With DFT-PBEsol, we obtain for the band of the rock of CH3 bonded to C (mixed with the C-C stretch of CH3 bonded to C; the 3rd highest in wavenumber of 3 such; 2 modes per cell) at the reacting site after the step O-AlMe(OiPr)* + H2O → O-Al(OH)(OiPr)* + CH4 (earlier: AlMe2(OiPr) monomer binds at O-H and loses Me as CH4) on amorphous InGaZnO4 with a surface OH density of 6.9 nm⁻² (1.2 nm² per periodic cell) (remark: not checked against measurements; one small patch, and a learned potential made the glass; the product may have lower forms) an infrared intensity (per cell, field normal to the surface) of 0.3 km/mol.
Calculations on Ti5Si3 (P63/mcm) (Mn5Si3-type structure, in tension along [0001], other stresses relaxed) with DFT-r2SCAN (remark: run without spin, though a magnetic state lies lower at the highest stress) yield a true tensile stress (at 1% tensile strain) of 2.61 GPa, a true tensile stress (at 2.5% tensile strain) of 6.25 GPa, a true tensile stress (at 5% tensile strain) of 11.6 GPa and a true tensile stress (at 7.5% tensile strain) of 15.9 GPa.
Calculations on Rh(Me-amd) adsorbed on Si-terminated MnP-type RhSi(011) (axes b < a < c) precovered with 15.2 Si per nm² (1.58 nm² cell, Me-amd: N,N'-dimethylacetamidinate) with r²SCAN+rVV10//rev-vdW-DF2 (remark: the same calculation in rev-vdW-DF2 missed its lab check on clean surfaces) yield a formation energy (against Rh(s), CH4(g), NH3(g) and H2(g)) of 2.15 eV and a change in adsorption energy from the clean surface (positive if weaker) of -1.30 eV.
With r²SCAN+rVV10, we obtain for HfO2:(Mg,Ta) in the polar Pca2₁ phase, on 6.25% and 12.5% of cation sites respectively (stress-free boundary conditions, one quasirandom Hf26Ta4Mg2O64 simulation cell, whole-cell polarization switching that swaps polar and spacer layers) a volume per cation site (at the transition state) of 34.72 Å³ and a calculated band gap (at the transition state) of 4.4 eV.
Calculations on a Ge dangling bond (backed by three O) near the interface of nitrided GeO2 on Ge(001) (5.1 Å into the amorphous GeO2 from interface 1, total charge 0, reaction: Ge• + HF → Ge-F + H) with HISS + transition-state theory with a kT/h prefactor (remark: one path at one site in one model; the released atom ends up bonded, not free; an end point may not be fully relaxed; more than one step, with one saddle converged; not checked against measurements) yield a log10 of the zero-point-corrected forward rate per second (at 125 °C) of -7.6 and a log10 of the zero-point-corrected forward rate per second (at 400 °C) of 1.0.
With BEEF-vdW + harmonic transition-state theory on rescaled rev-vdW-DF2 geometries and vibrations, we obtain for outward diffusion of C at the TiN(100) surface (1.4 C atoms/nm², from the most stable subsurface site within 2.15 Å of the surface to the most stable surface site) (remark: not checked against measurements; a host atom moved far off its site) a log10 of the rate constant in s⁻¹ (200 °C) of 4.2, a log10 of the rate constant in s⁻¹ (300 °C) of 5.8 and a log10 of the rate constant in s⁻¹ (400 °C) of 6.9.
Calculations on the etch step (*O)SiF3 + CHF3(g) → *OCHF2 + SiF4(g) (CHF3 breaking the last Si-O back bond; once the site has reacted with 2 HF) on a-SiO2 (4.1 OH/nm²) (reacting Si initially has nearest neighbors F at 1.56, 1.57 and 1.57 Å and O at 1.60 Å and loses its bond to the one at 1.60 Å, 1.45 nm² cell) with r²SCAN+rVV10 (remark: one patch of a glass that a learned potential made; one site of one small amorphous model; the saddle may be that of another motion; the surface is metastable, as it has a lower form) yield a Si-F distance at the transition state (a bond that the reaction forms) of 1.66 Å, a O-C distance at the transition state (a bond that the reaction forms) of 2.48 Å, a F-C distance at the transition state (a bond that the reaction breaks) of 2.65 Å and a Si-O distance at the transition state (a bond that the reaction breaks) of 1.67 Å.
Calculations on a Si dangling bond (backed by two Si and one Ge) near the interface of SiO2 on Si0.5Ge0.5(001) strained to Si (0.8 Å into the Si0.5Ge0.5 from interface 2, total charge +1, reaction: Si-H + H in a bond of the channel → bare Si + H2) with DFT-r2SCAN (remark: one path at one site in one model; the reactants have a lower arrangement; only H's modes are counted; the same calculation in HSE06 missed its lab check) yield a zero-point correction to the forward barrier (with hydrogen) of -0.070 eV, a zero-point correction to the forward barrier (with deuterium) of -0.050 eV, a zero-point correction to the reverse barrier (with hydrogen) of -0.029 eV, a zero-point correction to the reverse barrier (with deuterium) of -0.020 eV, a zero-point correction to the reaction energy (with hydrogen) of -0.042 eV and a zero-point correction to the reaction energy (with deuterium) of -0.029 eV.
Calculations on interstitial H near the a-La2O3/a-SiO2 interface (5.5 Å from interface 1 in a-La2O3, coordinated by 1 La and 1 O in the +2 charge state and by 4 La in the -1 charge state) with DFT-r2SCAN (remark: one site in one model; one charge is only metastable; the glass itself may hold the carrier; includes a wider rearrangement of the stack; not converged with the cell's size; its depth differs with its charge; the same calculation in HSE06 missed its lab check) yield a transition level above valence band of amorphous La2O3 (+2/+1) of -0.31 eV.
Calculations on Bi migration by the vacancy mechanism in TiAlN2 (I41/amd) (an ordered alloy, on N's site, paired with a vacancy of N) with RPBE on r²SCAN geometries (remark: the same calculation in r2SCAN missed its lab check) yield an activation energy of diffusion at a fixed vacancy concentration of 2.10 eV.
Calculations on an In atom (bonded to 5 O; 3.25 Å from the defect) at interstitial H (charge +1; as a hydroxyl; nearest metals Zn at 2.5 Å, In at 2.6 Å, In at 2.6 Å, In at 3.3 Å and Zn at 3.4 Å) in amorphous In-Ga-Zn-O (In:Ga:Zn = 4:1:1) with DFT-r2SCAN (remark: such values missed their lab check, which had only other elements; a learned potential made the glass) yield a quadrupole coupling C_Q of ¹¹⁵In of 155 MHz and a field-gradient asymmetry η of 0.31.
With DFT-HSE06, we obtain for Bi on Si's site next to interstitial Si in diamond cubic Si (Fd-3m) (charge 0, spin 1/2, about Cs symmetry, nucleus: Si with 4 Si at 2.35 to 2.43 Å, 3.24 Å from the atom with the most spin, mean of 2 alike) (remark: the isotropic part lacks core polarization) a principal ²⁹Si hyperfine value (smallest in size) of -76.1 MHz, a principal ²⁹Si hyperfine value (middle in size) of -77.0 MHz and a principal ²⁹Si hyperfine value (largest in size) of -81.4 MHz.
With ωB97M-V//r²SCAN+rVV10, we obtain for the ligand transfer F* + HCl → Cl* + HF, which hands Cl to a top Al atom (originally bonded to 6 F) on 6-fold site of α-AlF3(01-12) (1.92 nm² slab cell) (remark: r2SCAN+rVV10 missed its lab check on barriers; a higher saddle may lie on the way; a lower path may exist; a more strongly bound state lies off this path; the barrier may be largely the molecule's release from another site; the saddle may be that of another motion) an overall barrier (largest rise from any state to a later one, desorption included) of 1.32 eV.
With r²SCAN on PBEsol geometries, we obtain for a random distribution of interstitial fluorine in Al3Zr (I4/mmm, No. 139) (Al3Zr-type structure, defect concentration 5.8 per 100 sites of the host lattice) a rough share of the projected density of states at the Fermi level (on Zr) of 73 %, a rough share of the projected density of states at the Fermi level (on Al) of 25 % and a rough share of the projected density of states at the Fermi level (on F) of 2 %.
Calculations on a suspended 5-cation-layer-thick membrane cut parallel to the (011) plane of polar orthorhombic HfO2 (Pmn2_1) (indexed on a 3.4 × 5.1 × 3.8 Å cell, at -1.5% biaxial strain, bare, faces named by its polarization as cut) with one-shot HSE06 on r²SCAN+rVV10 orbitals and geometries (remark: not checked against measurements; the film left that phase as it relaxed, and what it became depends on the search; the k-mesh can miss a band edge) yield an ionisation energy (polarization's positive face) of 7.77 eV, an ionisation energy (polarization's negative face) of 7.77 eV, an electron affinity (polarization's positive face) of 2.08 eV, an electron affinity (polarization's negative face) of 2.08 eV and a calculated band gap (counting any surface states) of 5.7 eV.
Calculations on the gas-phase dissociation TeH(hmds)⁺ → Te(hmds) + H⁺ (hmds: bis(trimethylsilyl)amido) with ωB97M-V//ωB97X-D3(BJ) (remark: not checked against measurements) yield a dissociation energy at 0 K of 8.72 eV.
With RPBE//rev-vdW-DF2, we obtain for *MoBr4 → *MoBr3 + *Br on Mo(110) predosed with silicon to 10.7 atoms nm⁻² (slab cell with a surface area of 1.12 nm²) (remark: no saddle was found on the path) an energy of the proposed path's top above the adsorbed reactant of 0.12 eV and an energy of the proposed path's top relative to the gas-phase reactant of -0.79 eV.
With DFT-r2SCAN, we obtain for tetragonal P42/nmc Hf0.5Zr0.5O2 with Ba substituting 6.25% of the cation sites and charge-compensating vacancies on 3.12% of the O sites (Hf15Zr15Ba2O62 SQS supercell, one configuration, matched to the polar phase's (111) plane at 0% biaxial strain, own lowest-energy orientation) (remark: the same calculation in r2SCAN+rVV10 missed its lab check; the tetragonal cell is distorted, and is tetragonal only on average) an energy relative to the polar Pca21 film of 3.3 meV per formula unit.
Calculations on the gas-phase dissociative ionization e⁻ + S(NEtMe)2 → S(NEtMe)⁺ + NEtMe + 2 e⁻ with r²SCAN-D4//ωB97X-D3(BJ) (remark: not checked against measurements) yield a thermochemical threshold energy at 0 K of 9.36 eV.
Calculations on the In-N hydrolysis step in acidic wet etching of InN (modeled by the In(NH2)2(NH3)-NHIn(NH2)2(NH3) cluster) with aqueous H3O⁺ (microsolvated by 3 additional H2O, c(etchant) = 1 mol/L, bond hydrolysis) with LC-ωPBE-D3(BJ)/SMD//B3LYP-D4 (remark: this method missed its lab check; the change with temperature is unreliable; the metal has fewer neighbors than in many solids, so may react far more easily than its film; the metal may hold too few waters; ωB97M-V's barriers on metals are below measured ones; forms with a further bridge, which can be much lower, were left out) yield a log10 of the Eyring rate per bond in s⁻¹ (80 °C, 1 mol/L of etchant) of 1.0 and a log10 of the Eyring rate per bond in s⁻¹ (160 °C, 1 mol/L of etchant) of 3.1.
With rev-vdW-DF2, we obtain for SiH2Cl adsorbed on Ni/Si-terminated NiSi(111) precovered with 2.6 PF3 per nm² (1.16 nm² cell) a net Bader charge on the adsorbate of -0.04 e, a work function change on adsorption of -0.07 eV and a highest harmonic wavenumber of the adsorbate of 2181 cm-1.
Calculations on Mg substituting for Ru at the Σ3 (111)[1-10] symmetric tilt grain boundary in RuAl with the CsCl structure (solute swapped for a Ru atom 2.6 Å from the plane of the boundary, one per 0.62 nm² of boundary area) with DFT-r2SCAN (remark: not checked against measurements) yield a segregation energy from a substitutional site in bulk RuAl (negative if bound) of -0.09 eV.
Calculations on isolated niobium adatom on an unsupported 2H-WSe2 monolayer with r²SCAN+rVV10 (remark: the same atoms are lower as another defect; such values missed their lab check) yield a transition level above valence band (0/-1) of 1.70 eV, a transition level below conduction band (0/-1) of 0.01 eV and a transition level relative to the vacuum level (0/-1) of -3.65 eV.
Calculations on the Sc_{Al}-Be_{Al} associate in AlN (charge 0, spin 1/2, about C1 symmetry, nucleus: Al with 4 N at 1.87 to 1.90 Å, 1.88 Å from the atom with the most spin, the lower in isotropic coupling's size of 2 such) with r²SCAN on HSE06 geometries yield a quadrupole coupling eQVzz/h of ²⁷Al of 4.81 MHz and a net spin on the atom (in its Voronoi cell) of -0.003 electrons.
With HISS, we obtain for the point defect C_{O} in ZnO (total magnetic moment 3 μB for q = +1 and 2 μB for q = 0) (remark: one charge is never the lowest (negative U); the carrier changes its orbital on the way; from an extrapolated curve; such barriers missed their lab check, and real ones can be far lower) a classical capture barrier from the configuration-coordinate curves (electron capture at charge +1) of 0.07 eV.
Calculations on the etch step SF6(g) → 2 F (each on 1 Si) + SF4 (on 1 Ge), where the SF4 is held only through its F, with no bond from its S to the surface (SF6 breaking its S-F bond) on Si0.5Ge0.5(100)-p(2×2) buckled-dimer surface, no adsorbates (A_cell = 1.22 nm²) with RPBE//r²SCAN+rVV10 (remark: not checked against measurements; one random arrangement of the alloy) yield an activation barrier (from the adsorbed state) of 0.33 eV, a transition-state energy (relative to the separated reactants) of 0.49 eV, a reverse barrier of 4.69 eV and an overall barrier (largest rise from any state to a later one) of 0.49 eV.
Calculations on wz-ZnO with a cation-site Cd concentration of 8.33% ((0001) film, in-plane biaxial strain +3%, a single quasi-random Zn44Cd4O48 configuration) with DFT-r2SCAN (remark: not checked against measurements) yield an electromechanical coupling kt² of 18.7 %.
With RPBE, we obtain for an individual Ga atom on the (100) surface of Au (remark: the same calculation in r2SCAN+rVV10 missed its lab check on barriers) a hopping diffusion barrier in the easiest direction of 0.413 eV.
Calculations on Si2Cl6 adsorbed on the Si-terminated TaSi2(10-12) surface precovered with 11.8 Si atoms/nm² (slab cell with a surface area of 1.53 nm²) with optB88-vdW//rev-vdW-DF2 (remark: the same calculation in rev-vdW-DF2 missed its lab check on clean surfaces) yield an adsorption energy (negative if bound) of -0.87 eV and a change in adsorption energy from the clean surface (positive if weaker) of -0.20 eV.
Calculations on the aqueous conversion of [Co(C6H8N3O2)(H2O)3]⁺ (octahedral, quartet, ligand bound by 1 amine N, 1 carboxyl O and 1 ring N, protonated at ring N) to [Co(C6H8N3O2)(H2O)4]⁺ (octahedral, quartet, ligand bound by 1 amine N and 1 ring N, protonated at ring N) (balanced by liquid water; ligand, in any protonation state: L-histidinate) with LC-ωPBE-D3(BJ)/SMD//B3LYP-D4 with no outer waters (remark: not checked against measurements) yield a standard Gibbs energy change at 25 °C of 24.7 kJ/mol.
Calculations on interstitial H in cubic BAs (F-43m) (net spin 1 μB at charge 0 and 0 μB at charge -1, in a metastable form at charge -1) with HISS + one-dimensional multiphonon theory with HSE06 coupling (remark: such values missed their lab check badly, and real capture can be far faster) yield a direct multiphonon capture cross-section at 300 K (electron capture at charge 0) of 1.5e-15 cm².
With rev-vdW-DF2, we obtain for an ordered monolayer of the amine C4H11N (R-NH2 → RNH2*, R = butyl) on clean h-La2O3(0001) surface (coverage 4.99 molecules nm⁻², 2 per surface cell) (remark: this kind of calculation missed its lab check) a monolayer thickness (from the uncoated surface's top atom to the molecules', not counting H) of 5.7 Å.